Calculated properties

Y2RhGa [Fm-3m, cubic] was studied in r²SCAN, where its volume equals 21.4 Å³ per atom.

Pr15LuI16O80 [C2, monoclinic] was studied in r²SCAN, where its volume equals 14.8 Å³ per atom.

Within r²SCAN+rVV10, the (01-13) surface of ScTaC [P3m1] is found to have a surface energy of 2.17 J/m².

Within r²SCAN, PbMgSnO3 [Pnma, orthorhombic] (no spin) is found to have a bulk modulus of 31 GPa.

Ti6Ga2O [Fm-3m] was studied in r²SCAN, where its surface energy of the lowest termination of the easiest face equals 1.74 J/m² and its work function of the lowest termination of the easiest face equals 3.65 eV.

Within r²SCAN+U (on a learned potential's structures, which DFT didn't relax again where its forces were small, with any size correction from that potential's own relaxations), ZnFeGe2O6 [C2/c, monoclinic] is found to have a migration barrier for interstitial Cu along the easiest path of 1.095 eV.

Lu24Cu7FeO48 [P-1] was studied in r²SCAN, where its density equals 9.30 g/cm³, its energy above competing phases equals 32 meV/atom and its cohesive energy equals 6.48 eV/atom.

Within HSE06, Ca2Pt3Si [R-3m, rhombohedral] is found to have a computed band gap of 0.00 eV.